{"compound": "bare TiN(100) slab", "system": "Mo(CO)6 adsorbed on a full inhibitor layer of pyrrole (bound by pyrrole → C4H4N* + ½ H2; 3.9 per nm²), lateral cell area: 1.78 nm²", "method": "rev-vdW-DF2//r2SCAN+rVV10", "remark": "not checked against measurements; the inhibitors move aside, over an unknown barrier", "molecular adsorption energy (negative if bound) [eV]": -0.33}
{"compound": "a-SiO₂ (4.1 OH/nm²)", "system": "reaction O-[C3H9Si]* + Ta(NtBu)(NMe2)3 → O-Ta(NtBu)(NMe2)2* + [C3H9Si]NMe2 (Ta(NtBu)(NMe2)3 = (tert-butylimido)tris(dimethylamido)tantalum) at a full inhibitor layer of (dimethylamino)trimethylsilane (bound by SiMe3(NMe2) + H* → SiC3H9* + C2H7N; 2.8 per nm²), less one molecule per cell,, surface cell area 1.45 nm², p = 10 Pa", "method": "transition-state theory on r2SCAN+rVV10", "remark": "not checked against measurements; from a constrained structure, not a true saddle; one patch of a glass that a learned potential made; the slab has a lower form; the true top may be higher; with estimated vibrations", "lg(r_net / s⁻¹) per site, competing pathways excluded, T = 150 °C": -14.8, "lg(r_net / s⁻¹) per site, competing pathways excluded, T = 250 °C": -12.7, "lg(r_net / s⁻¹) per site, competing pathways excluded, T = 350 °C": -11.2}
{"compound": "β-Si₃N₄(0001) surface terminated with 6.0 Si-H and 6.0 NH groups per nm²", "system": "bis(ethylcyclopentadienyl)ruthenium adsorbed, lateral cell area: 1.50 nm²", "method": "transition-state theory on r2SCAN+rVV10", "remark": "not checked against measurements", "activation energy of non-dissociative desorption at 250 °C (Arrhenius) [eV]": 0.64, "log10 of the desorption prefactor of the molecularly adsorbed species in s⁻¹ at 250 °C": 17.4, "log10 of the molecular desorption rate constant in s⁻¹ at 150 °C": 9.7, "log10 of the molecular desorption rate constant in s⁻¹ at 250 °C": 11.2, "log10 of the molecular desorption rate constant in s⁻¹ at 350 °C": 12.2, "log10 of the molecular desorption rate constant in s⁻¹ at 450 °C": 12.9}
{"compound": "W(110)-(2×1)-O (0.5 ML, threefold hollow sites)", "system": "reaction RuCp2 → C10H9Ru* + H* (by C-H scission, with the H going to the surface's O; RuCp2 = bis(cyclopentadienyl)ruthenium), surface cell area 1.13 nm², p = 10 Pa", "method": "transition-state theory on rev-vdW-DF2//r2SCAN+rVV10", "remark": "this method missed its lab check on sticking probabilities; with estimated vibrations", "log10[k(250 °C)/s⁻¹] for the adsorbed precursor state reacting": 7.8}